First-principles data

| Crystal | Space group | Case | Functional | VBM depth below vacuum [eV] |
|---|---|---|---|---|
| MgCd2Te3(110) slab | Cmc2_1 | 4.5 Å film | sX-LDA | 6.28 |